DFT results

compound  symmetry  method  result
BaSn2VF8  P-1  r2SCAN+U  Bader partial charge averaged over Ba sites 1.75 e; Bader partial charge averaged over Sn sites 1.57 e; Bader partial charge averaged over V sites 1.63 e; Bader partial charge averaged over F sites -0.81 e
Au6ZnSb  P4/mmm  r2SCAN meta-GGA  Bader partial charge averaged over Au sites -0.21 e; Bader partial charge averaged over Zn sites 0.74 e; Bader partial charge averaged over Sb sites 0.51 e